{"formula": "CoH6LiNa2", "sg": "Fm-3m, no. 225", "xc": "DFT-HSE06", "ΔH_f [eV atom⁻¹]": -0.3}
{"formula": "C2SiTi", "sg": "P3m1, no. 156", "xc": "DFT (LDA)", "remark": "doubtful: it includes the strain energy of another functional's geometry", "ΔH_f [eV atom⁻¹]": -0.1}
{"formula": "MoO6Sc2", "sg": "P4_2/mnm, no. 136", "xc": "r2SCAN+D3(BJ)-ATM", "ΔH_f [eV atom⁻¹]": -3.1}
{"formula": "Cu2Ni2Ru", "sg": "R-3m, no. 166", "xc": "SevenNet-0 (machine-learned potential)", "ΔH_f [eV atom⁻¹]": 0.1}
{"formula": "Ga3Al2As2Sb3", "sg": "I-4m2", "xc": "DFT-PBEsol", "ΔH_f [eV atom⁻¹]": -0.2}
{"formula": "CdHg2SSe2", "sg": "Cmc2_1, no. 36", "xc": "DFT-PBEsol", "ΔH_f [eV atom⁻¹]": -0.3}
{"formula": "Au3MgZr2", "sg": "P4/mmm, no. 123", "xc": "SevenNet-0 (machine-learned potential)", "ΔH_f [eV atom⁻¹]": -0.5}
{"formula": "Se10Sn2TaTi2", "sg": "C2/m, no. 12", "case": "2D sheet, 1 layer", "xc": "HSE06+D3(BJ)", "remark": "doubtful: it includes the strain energy of another functional's geometry", "ΔH_f [eV atom⁻¹]": -0.7}
{"formula": "NbSi6Ti2", "sg": "C222, no. 21", "xc": "rev-vdW-DF2", "remark": "doubtful: it includes the strain energy of another functional's geometry", "ΔH_f [eV atom⁻¹]": -0.5}
{"formula": "CrRh4", "sg": "I4/m", "xc": "rVV10", "remark": "doubtful: it includes the strain energy of another functional's geometry", "ΔH_f [eV atom⁻¹]": 0.0}
{"formula": "GeSc4SnTe8", "sg": "C222, no. 21", "xc": "optB88-vdW", "ΔH_f [eV atom⁻¹]": -0.9}
{"formula": "Ge2LuO7Y", "sg": "C2, no. 5", "xc": "DFT (LDA)", "remark": "doubtful: it includes the strain energy of another functional's geometry", "ΔH_f [eV atom⁻¹]": -2.9}
{"formula": "Ba3Ir3NiRu2Sb6", "sg": "F222, no. 22", "xc": "DFT-PBEsol", "ΔH_f [eV atom⁻¹]": -0.4}
{"formula": "Cu3Zn", "sg": "P63/mmc", "xc": "DFT-r2SCAN", "ΔH_f [eV atom⁻¹]": -0.1, "experimental value": "Cu3Zn (phase not stated): formation enthalpy -30.1 kJ/mol, or -0.0781 eV/atom (298 K)"}
{"formula": "Mg2N3Ta", "sg": "C2/c, no. 15", "xc": "DFT-PBEsol", "ΔH_f [eV atom⁻¹]": -1.2}
{"formula": "CsPdCl3", "sg": "Ibam", "xc": "PET-OMAD-S (machine-learned potential)", "ΔH_f [eV atom⁻¹]": -1.2}